Simulation summary

When BBeIr<sub>2</sub>Sr (P4/mmm) is calculated with DFT-r2SCAN, the average volume per atom is 17.2 Å^3/atom.